First-principles data

At the HSE06 level, the (110) surface of Pd5Sn [Cmme] (4.5 Å film) shows a near-Fermi-level density of states (DOS, window half-width ≈ 0.2 eV) of 0.501 states/eV per atom. At the HSE06 level, the (110) surface of ordered Hf0.75Zr0.25C [P4/mmm, tetragonal] (4.6 Å thick film) shows a near-Fermi-level density of states (DOS, window half-width ≈ 0.2 eV) of 0.068 states/eV per atom. According to PBEsol, the (11-20) surface of BaAgSi [P63/mmc] (8.7 Å film) has a near-Fermi-level density of states (DOS, window half-width ≈ 0.2 eV) of 0.960 states/eV per atom. According to r2SCAN+rVV10, the (110) surface of VNiGe [P21/m, monoclinic] (11.3 Å thick film) has a near-Fermi-level density of states (DOS, window half-width ≈ 0.2 eV) of 0.787 states/eV per atom. According to HISS, the (100) surface of Mg3Ru [I4/mmm, tetragonal] (4.1 Å thick film) has a near-Fermi-level density of states (DOS, window half-width ≈ 0.2 eV) of 0.555 states/eV per atom. At the PBEsol level, the (001) surface of Pt6Ni5P [Immm, orthorhombic] (11.5 Å thick film) shows a near-Fermi-level density of states (DOS, window half-width ≈ 0.2 eV) of 1.332 states/eV per atom, a spin polarization near the Fermi level of -39.22 % and a maximum local spin moment of 0.763 μB. According to LDA, the (110) surface of ZrCuGa [F-43m, cubic] (10.5 Å thick film) has a near-Fermi-level density of states (DOS, window half-width ≈ 0.2 eV) of 0.564 states/eV per atom. According to r2SCAN+SOC, the (101) surface of TiTa4Nb5 [P4/mmm] (9.6 Å film) (remark: doubtful) has a near-Fermi-level density of states (DOS, window half-width ≈ 0.2 eV) of 1.155 states/eV per atom. According to OFR2, ScPd6Ga2 [C2/m, monoclinic] has a near-Fermi-level density of states (DOS, window half-width ≈ 0.2 eV) of 0.413 states/eV per atom. At the r2SCAN level, the (110) surface of Sr6GeN2 [C2/m, monoclinic] (9.5 Å thick film) shows a near-Fermi-level density of states (DOS, window half-width ≈ 0.2 eV) of 0.591 states/eV per atom. According to PBEsol, the (10-10) surface of AuBi [P63/mmc, hexagonal] (4.0 Å thick film) has a near-Fermi-level density of states (DOS, window half-width ≈ 0.2 eV) of 0.279 states/eV per atom. At the HSE06 level, the (101) surface of Nb2Pt [I4/mcm, tetragonal] (12.0 Å thick film) shows a near-Fermi-level density of states (DOS, window half-width ≈ 0.2 eV) of 0.769 states/eV per atom. At the PBEsol level, a (100)-cut slab of BaAg2Ge2 (about 9 Å thick, with cadmium in place of the outermost silver) (remark: doubtful) shows a near-Fermi-level density of states (DOS, window half-width ≈ 0.2 eV) of 0.472 states/eV per atom. According to PBEsol, Mg3Ir2CuIn3 [P-62m] (remark: doubtful) has a near-Fermi-level density of states (DOS, window half-width ≈ 0.2 eV) of 0.433 states/eV per atom. At the LDA level, a (100)-cut slab of YAu (about 11 Å thick, with silver in place of the outermost gold) shows a near-Fermi-level density of states (DOS, window half-width ≈ 0.2 eV) of 0.683 states/eV per atom. At the MS1 level, a (100)-cut slab of HfTi2Al2 (~7 Å thick, indexed on the ordered crystal's axes, outermost Al replaced by Mg) (remark: doubtful) shows a near-Fermi-level density of states (DOS, window half-width ≈ 0.2 eV) of 0.950 states/eV per atom. According to r2SCAN, the (10-10) surface of Zr6CuAs2 [P-62m, hexagonal] (12.8 Å thick film) has a near-Fermi-level density of states (DOS, window half-width ≈ 0.2 eV) of 0.920 states/eV per atom. At the r2SCAN+SOC level, Ti6CuTe2 [P-62m] shows a near-Fermi-level density of states (DOS, window half-width ≈ 0.2 eV) of 0.591 states/eV per atom. According to r2SCAN, the (100) surface of Mn2Fe3Ni2 [C2/m, monoclinic] (4.9 Å thick film) (remark: not the ground state) has a near-Fermi-level density of states (DOS, window half-width ≈ 0.2 eV) of 1.031 states/eV per atom, a spin polarization near the Fermi level of -52.10 % and a maximum local spin moment of 3.283 μB. At the HISS level, a (10-10)-cut slab of MgPdGa (approximately 8 Å thick, indexed in the unit cell of the ordered structure) shows a near-Fermi-level density of states (DOS, window half-width ≈ 0.2 eV) of 0.281 states/eV per atom. At the HSE06 level, the (100) surface of Sr2Fe2OSe2F2 [I4/mmm, tetragonal] (6.0 Å thick film) (remark: doubtful: the result may owe much to the strain of another method's geometry) shows a near-Fermi-level density of states (DOS, window half-width ≈ 0.2 eV) of 0.045 states/eV per atom and a spin polarization near the Fermi level of 22.94 %. At the PBEsol level, Fe3Pt2Ni [C2/m, monoclinic] shows a near-Fermi-level density of states (DOS, window half-width ≈ 0.2 eV) of 0.683 states/eV per atom, a spin polarization near the Fermi level of -47.92 %, a Voigt–Reuss–Hill shear modulus of 92.39 GPa, a Hill-averaged Young's modulus of 243.8 GPa, a maximum local spin moment of 2.831 μB and a VRH Poisson's ratio of 0.319. At the BLYP level, the (100) surface of Cr5Al [Cmmm, orthorhombic] (8.2 Å thick film) (remark: doubtful) shows a near-Fermi-level density of states (DOS, window half-width ≈ 0.2 eV) of 0.777 states/eV per atom, a spin polarization near the Fermi level of -7.17 % and a maximum local spin moment of 2.146 μB. At the MGGAC level, the (110) surface of Ca2YAg [P4mm, tetragonal] (12.9 Å thick film) (remark: doubtful) shows a near-Fermi-level density of states (DOS, window half-width ≈ 0.2 eV) of 0.933 states/eV per atom. According to HSE06, FePt3Ga [C2/c] has a near-Fermi-level density of states (DOS, window half-width ≈ 0.2 eV) of 0.288 states/eV per atom, a spin polarization near the Fermi level of -22.52 % and a maximum local spin moment of 3.682 μB. According to r2SCAN+D3(BJ), the (10-10) surface of Sc3ZnGa3Ge2 [P-62m] (17.6 Å film) has a near-Fermi-level density of states (DOS, window half-width ≈ 0.2 eV) of 0.411 states/eV per atom. At the TASK level, the (100) surface of SrPd2InSn [P4/nmm, tetragonal] (7.0 Å thick film) shows a near-Fermi-level density of states (DOS, window half-width ≈ 0.2 eV) of 0.461 states/eV per atom. According to r2SCAN+SOC, the (10-11) surface of Pd2AuBi4 [R-3m, rhombohedral] (3.9 Å thick film) has a near-Fermi-level density of states (DOS, window half-width ≈ 0.2 eV) of 0.270 states/eV per atom. At the PBEsol level, the (100) surface of YbCuAs2 [P4/nmm] (7.8 Å film) shows a near-Fermi-level density of states (DOS, window half-width ≈ 0.2 eV) of 1.483 states/eV per atom. According to rev-vdW-DF2, CuAl5 [Pmmm] has a near-Fermi-level density of states (DOS, window half-width ≈ 0.2 eV) of 0.347 states/eV per atom. At the r2SCAN level, Co2Pt7 [Fmmm, orthorhombic] shows a near-Fermi-level density of states (DOS, window half-width ≈ 0.2 eV) of 0.787 states/eV per atom, a spin polarization near the Fermi level of -27.14 % and a maximum local spin moment of 2.307 μB. According to PBEsol, the (100) surface of Cr4Ga [I4/m, tetragonal] (9.5 Å thick film) (remark: doubtful) has a near-Fermi-level density of states (DOS, window half-width ≈ 0.2 eV) of 0.633 states/eV per atom, a spin polarization near the Fermi level of -17.78 % and a maximum local spin moment of 1.767 μB.